First-principles data

Ni (Fm-3m), free-standing 0.99 nm diameter [110] nanowire, 18 atoms per repeat | r2SCAN on rescaled PBEsol geometries (remark: not checked against measurements) | formation energy per atom relative to the parent bulk crystal at 0 K 0.654 eV per atom | effective surface energy γ_eff at 0 K (excess energy per nominal area) 2.46 J/m2
PtAl2 (Fm-3m), free-standing 2.29 nm thick (110) film, 11 atomic layers | DFT (r2SCAN) (remark: not checked against measurements) | formation energy per atom relative to the parent bulk crystal at 0 K 0.139 eV per atom | effective surface energy γ_eff at 0 K (excess energy per nominal area) 1.49 J/m2
AlOs (Pm-3m, no. 221), unsupported 1.91-nm-thick nanosheet with (110) faces, made, 9 atomic layers | PBEsol on rescaled r2SCAN geometries (remark: not checked against measurements) | formation energy per atom relative to the parent bulk crystal at 0 K 0.238 eV per atom | effective surface energy γ_eff at 0 K (excess energy per nominal area) 2.70 J/m2